Calculated properties

r2SCAN+rVV10 gives a surface Si atom (bonded to 3 Si, and to Cl of the adsorbate; 1.6 Å below the adsorbate-free surface's top heavy atom) beside reacted AlMe2Cl (turned into C2H6AlClF (with F from the slab, on Si)) on Si(111), with one F on each top Si atom (coverage 0.87 per nm²) (remark: an idealized termination; other products may be lower) a shortest Si–Si bond of 2.33 angstrom, a d_max(Si–Si) of 2.35 angstrom and a bond length between surface Si and adsorbate Cl of 2.14 angstrom.